crystal; space group; method; result
LiBH3; Pa-3; DFT (r2SCAN); net magnetic moment μ 0.00 μB per atom
K2Zr(BO3)2; R-3m; DFT (r2SCAN); "clamped-ion dielectric permittivity ε(∞) 3.04; wavenumber of the softest optical phonon 79 1/cm; frequency of the highest optical mode at the Γ point (LO–TO splitting included) 1397 1/cm; largest principal refractive index 1.80; largest principal component of the Born dynamical charge on zirconium 5.61 e"
In7Zr2Se6Cl9; P-6; derived from a calculation of effective masses (r²SCAN on HSE06+D3's structure, without spin-orbit coupling); average in-plane electron effective mass (r2SCAN) 1.00 m₀
RbPt2Se3; R-3m; DFT (r2SCAN); clamped-ion dielectric permittivity ε(∞) 8.67
PtInGa; F-43m; DFT (r2SCAN); "solar absorptance of a flat surface 24 %; quasi-static Q_LSPR (−ε1/ε2) at 633 nm 2.15; power reflection coefficient at 633 nm 80 %; light transmittance τv of a layer of thickness 10 nm under daylight illumination 51 %; polarization-dependent reflectance difference (633 nm) 0 points"
LiYCl4; P4/nbm; r²SCAN+D4; E_form -2.46 eV per atom
MoReTe2; Pm; r²SCAN+rVV10, from the Fermi surface; average unscreened plasma frequency 1.92 eV
Zn5O4Cl2; P-4m2; hybrid DFT (HSE06); computed smallest direct gap 2.72 eV